r²SCAN+rVV10 gives Cs2SnPo3 in C2/m an energy above hull of 32 meV/atom, a cohesive energy of 2.77 eV/atom, a density of 5.84 g/cm³ and a formation energy with spin-orbit coupling of -0.670 eV/atom. r²SCAN predicts that Ag5MgS4 in Immm has a states at the Fermi level of 0.38 per eV per atom.